{"compound": "Cu3Mg2Sb", "space_group": "R-3m, rhombohedral", "method": "MACE-MPA-0 (machine-learned potential)", "lowest optical phonon at the zone centre (negative if imaginary) [cm⁻¹]": 54.00}
{"compound": "In2SbGaAlAs5", "space_group": "Cm, monoclinic", "method": "PBEsol", "volume [Å³ per atom]": 26.4}
{"compound": "Fe3Al", "space_group": "Fm-3m", "method": "r2SCAN", "remark": "without LO-TO splitting", "highest zone-center phonon frequency [cm⁻¹]": 354}
{"compound": "RbLiS", "space_group": "P-6m2", "system": "on the lattice of RbLiSe", "method": "LMBJ", "calculated smallest direct gap [eV]": 4.468}
{"compound": "Zn2NiRh", "space_group": "P4/mmm, tetragonal", "method": "SOGGA", "density of states within about 0.2 eV of the Fermi level [states/eV per atom]": 0.350, "mean Fermi velocity [10⁵ m/s]": 5.042}
{"compound": "Y4Te3S4", "space_group": "C2/m", "method": "PBEsol", "volume [Å³ per atom]": 26.7}
{"compound": "Cd2Zn3S3Se2", "space_group": "R3m", "method": "vdW-DF3-opt2", "remark": "doubtful: it includes the strain energy of another functional's geometry", "formation energy [eV per atom]": -0.70}
{"compound": "SbP3O4F4", "space_group": "P1, triclinic", "method": "rVV10", "remark": "doubtful", "hole mass (harmonic mean over directions) [m_e]": 2.662}
{"compound": "GaV3O8", "space_group": "Cm, monoclinic", "method": "r2SCAN", "remark": "without LO-TO splitting", "highest zone-center phonon frequency [cm⁻¹]": 942}
{"compound": "V2CAs2", "space_group": "C2/m", "method": "r2SCAN+D3(BJ)", "calculated band gap [eV]": 0.00}
{"compound": "AuPdTi", "space_group": "I4mm, tetragonal", "system": "-0.5% isotropic strain within the (110) plane", "method": "HSE06", "density of states within about 0.2 eV of the Fermi level [states/eV per atom]": 0.334, "mean Fermi velocity [10⁵ m/s]": 5.280, "energy relative to the unstrained cell [meV/atom]": 0.913, "mean in-plane stress, positive in tension [GPa]": -1.870}
{"compound": "Y4ZnMgO8", "space_group": "F-43m, cubic", "method": "PBEsol", "volume [Å³ per atom]": 14.1}